Computed values

* KCrAs (space group P4/nmm): DFT (r2SCAN) formation energy -0.43 eV atom⁻¹
* ThTiO4 (space group I41/a): DFT (r2SCAN) formation energy -3.74 eV atom⁻¹
* KRh2Zn2B (space group P4/mmm): DFT (r2SCAN) formation energy -0.26 eV atom⁻¹
* Mg$_{3}$Cl$_{5}$F (space group P31m): r2SCAN+rVV10 formation energy -2.45 eV atom⁻¹
* KAlH$_{4}$ (space group I4$_{1}$/a): hybrid DFT (HSE06) formation energy -0.23 eV atom⁻¹ [experimental value: KAlH4 (Pnma): formation enthalpy -183.7 kJ/mol (single crystal, 298 K)]
* Sr$_{2}$YNbO$_{6}$ (space group P2$_{1}$/c): DFT (r2SCAN) formation energy -3.39 eV atom⁻¹
* kappa-Hf$_{9}$Re$_{4}$Co: DFT (r2SCAN) formation energy -0.35 eV atom⁻¹
* CaSiF6 (space group R-3): DFT (PBE) formation energy -3.48 eV atom⁻¹ [experimental value: CaSiF6 (tetragonal): formation enthalpy -2824 kJ/mol (298.15 K)]
* Rb$_{8}$Fe$_{2}$Au$_{7}$As$_{2}$ (space group I4/mmm): DFT (r2SCAN) formation energy -0.32 eV atom⁻¹
* Cr$_{2}$O$_{3}$F (space group P1): r2SCAN+U formation energy -2.35 eV atom⁻¹
* Li$_{6}$TlNbO$_{6}$ (space group R$\bar{3}$m): DFT (r2SCAN) formation energy -2.19 eV atom⁻¹
* Cs$_{4}$CrSiP$_{4}$ (space group I222): r2SCAN+rVV10 formation energy -0.56 eV atom⁻¹
* MnFeF5 (space group C2/m): r2SCAN+U formation energy -2.73 eV atom⁻¹
* Ba$_{2}$CaBiO$_{6}$ (space group R$\bar{3}$): DFT (PBE) formation energy -2.04 eV atom⁻¹
* Sr$_{3}$H$_{2}$Br$_{4}$ (space group P2$_{1}$/m), no spin: DFT (PBE) formation energy -1.63 eV atom⁻¹
* TiIrAl (space group P63/mmc): DFT (PBE) formation energy -0.79 eV atom⁻¹
* Y$_{2}$MnS$_{4}$ (space group Cmc2$_{1}$): DFT (PBE) formation energy -1.64 eV atom⁻¹
* AgBa$_{2}$GaO$_{4}$ (space group P4/mmm): r2SCAN+rVV10 formation energy -2.20 eV atom⁻¹
* Ti2CO (space group I41/amd): DFT (r2SCAN) formation energy -1.93 eV atom⁻¹
* MgNiPtO$_{4}$ (space group Imma): r2SCAN+U formation energy -1.54 eV atom⁻¹
* KNaSnTe$_{5}$ (space group I4/mcm): DFT (r2SCAN) formation energy -0.55 eV atom⁻¹
* BaAc$_{2}$O$_{4}$ (space group P6$_{3}$/mmc): DFT (r2SCAN) formation energy -3.33 eV atom⁻¹
* Pd$_{2}$ClF$_{3}$ (space group Pmn2$_{1}$): DFT (r2SCAN) formation energy -1.18 eV atom⁻¹
* Li$_{2}$ZnSiO$_{4}$ (space group I$\bar{4}$): r2SCAN+U formation energy -2.56 eV atom⁻¹
* BiCuOTe (space group P4/nmm): hybrid DFT (HSE06) formation energy -0.58 eV atom⁻¹
* BaRu$_{2}$O$_{5}$F$_{2}$ (space group C2): hybrid DFT (HSE06) formation energy -1.71 eV atom⁻¹
* Ca$_{4}$MgO$_{5}$ (space group Cm), no spin: r2SCAN+U formation energy -3.15 eV atom⁻¹
* La$_{4}$CuCd$_{3}$ (space group P4/mmm): DFT (r2SCAN) formation energy -0.30 eV atom⁻¹
* YFe$_{3}$Ni$_{2}$ (space group P6/mmm): DFT (PBE) formation energy -0.15 eV atom⁻¹
* Co2Ni2Be (space group I4/mmm): DFT (r2SCAN) formation energy -0.16 eV atom⁻¹
* KFeS$_{2}$ (space group C2/c): DFT (r2SCAN) formation energy -1.04 eV atom⁻¹
* Cs2SnAs2 (space group Ibam): DFT (PBE) formation energy -0.45 eV atom⁻¹